First-principles data

| Crystal | Symmetry | Case | Theory | Remark | Isotropic ⁷³Ge hyperfine constant [MHz] | Uniaxial part (A∥ − A$_{iso}$)/2 of the Ge-73 hyperfine tensor [MHz] |
|---|---|---|---|---|---|---|
| diamond-cubic Ge | Fd-3m | Cr on Ge's site, at the measured lattice, charge -1, spin 3/2, about C3v symmetry, nucleus: Ge with 4 Ge at 2.45 to 2.46 Å, 6.17 Å from the atom with the most spin, mean of 6 alike | DD-PBE0 on HSE06 geometries | may be spin-contaminated; sensitive to the k-mesh; the isotropic part lacks core polarization | 0.61 | 0.28 |